First-principles data

compound & space group & method & energy width ΔE of the hyperbolic window [eV] & interband ε$_{2}$ averaged over 800–2500 nm \\
\hline
intermetallic Cu$_{7}$Zn$_{3}$ & C2/m & r2SCAN & 0.00 & 7.6 \\
Ca$_{6}$Al$_{2}$Sb (calcium aluminum antimonide) & Immm & r2SCAN & 0.00 & 25 \\
intermetallic PtCu$_{2}$Zn & I$\bar{4}$m2 & r2SCAN & 0.00 & 23 \\
intermetallic Cu$_{6}$AuAl & P$\bar{6}$m2 & r2SCAN & 0.00 & 37 \\